Li4Ag4SO3 (No. 44) / DFT-PBEsol (remark: doubtful: it includes the strain energy of another functional's geometry) / energy of mixing from LiAgO and LiAgS in the I4/mmm structure 49.90 meV/atom